DFT results

With LAK on r2SCAN geometries, we obtain for a Ga atom (bonded to 4 O; 3.14 Å from the defect) at an O vacancy (charge +2; the missing O was bonded to 3 In and 1 Zn; nearest metals Zn at 1.7 Å, In at 2.2 Å, In at 2.3 Å, Ga at 3.1 Å and Ga at 3.3 Å) in a-InGaZnO4 (remark: such values missed their lab check; a learned potential made the glass; includes a lasting rearrangement of the glass) a C_Q(⁷¹Ga) of 10.4 MHz.